We ran HSE06 on FePt2Ni (space group P4/mmm) ((001) in-plane biaxial strain of +0.5%) and found that its DOS near EF (about ±0.2 eV) is 0.244 states/eV per atom, its spin polarization near the Fermi level is -37.65 %, its maximum atom-resolved spin moment is 3.757 μ_B, its strain energy is 0.684 meV per atom and its average in-plane stress (σxx + σyy)/2 (tensile > 0) is 1.571 GPa.